First-principles data

reaction Ru(hfac)2(CO)2* → Ru(hfac)2(CO)* + CO* on Ru(0001) precovered with 5.0 O per nm², 1.59 nm² cell, hfac: hexafluoroacetylacetonate by RPBE//rev-vdW-DF2 → energy of the transition state less that on the clean surface, both relative to the gas 1.24 eV